Calculations on O vacancy with added N near the amorphous SiO2/amorphous InGaZnO4 interface (model 2) (a-SiO2 side of interface 2, d = 0.5 Å) with HSE06 (remark: one site in one model; includes a wider rearrangement of the stack; this method missed its lab check) yield a +3/+2 trap level above the valence band edge of amorphous InGaZnO4 of 1.53 eV and a 0/-1 trap level above the valence band edge of amorphous InGaZnO4 of 2.20 eV.